Calculated properties

formula  symmetry  method  V/N [A^3/atom]
PdPtIn2  P4/mmm  PBEsol  17
ordered Cd0.75Zn0.25Te  No. 8  PBEsol  33